First-principles data

formula  system  method  remark  calculated direct band gap [eV]
WSTe  atomically thin sheet, parallel-stacked bilayer, S on top of W  LDA  doubtful: the gap is so narrow that the bands may be crossed or inverted  0.620
PtS2  sheet, two layers, turned 180°, S over a deeper S  HSE06  -  2.175
BiSbSTe$_{2}$  atomically thin sheet, parallel-stacked bilayer, Te on top of Sb  PBE+D3  -  0.708
tin(IV) sulfide  atomically thin sheet, parallel-stacked bilayer, S on top of Sn  optB88-vdW  -  1.479
magnesium iodide  atomically thin sheet, 2L, parallel orientation, I eclipsing I  PBE+D3(BJ)  -  3.945
indium(III) sulfide  atomically thin sheet  PBE+D3(BJ)  -  1.267
molybdenum ditelluride  atomically thin sheet, 2L, parallel orientation, Te eclipsing Te  HSE06@PBE  -  1.641
boron phosphide  atomically thin sheet, bilayer, 0° twist, B at the hollow site  r2SCAN+rVV10  -  0.974
cadmium(II) chloride  atomically thin sheet, parallel-stacked bilayer, Cl on top of Cd  LDA (VWN)  -  3.448
molybdenum disulphide  atomically thin sheet, bilayer, 0° twist, S at the hollow site  MS2  -  1.721
MoSeTe  sheet  HSE06@PBE  -  1.960
InGaS2  sheet, two layers, parallel, S over a hollow  r2SCAN+D3(BJ)  -  1.895
InGaO$_{2}$  atomically thin sheet  HSE03  -  2.455
Ga$_{2}$SeS  atomically thin sheet, double layer, 180° relative rotation, S facing a hollow of the other layer  HSE06@PBE  -  2.524
BiSbSeTe$_{2}$  atomically thin sheet, parallel-stacked bilayer, Te on top of Se  HSE06  -  0.760
WSeTe  atomically thin sheet, double layer, 180° relative rotation, Se facing a hollow of the other layer  HSE06@PBE  -  1.459
WSSe  atomically thin sheet, parallel-stacked bilayer, S on top of W  LDA  -  1.281
InTe  sheet  RPBE+D3(BJ)  -  1.728
In$_{2}$SeS  atomically thin sheet  PBE+D3(BJ)  -  1.813
gallium(II) sulfide  atomically thin sheet, 180°-twisted bilayer, S-on-S stacking  HSE06@PBE  -  3.309
GeSe  sheet, two layers, parallel, Ge over Ge  HSE06@PBE  -  2.365
GeBiSbTe4  sheet, two layers, turned 180°, Te over a deeper Te  HSE06  -  0.202
copper iodide  atomically thin sheet, parallel-stacked bilayer, I on top of Cu  PBEsol+D3(BJ)+SOC  -  1.498
InSe  sheet, two layers, parallel, Se over a hollow  LDA  -  0.945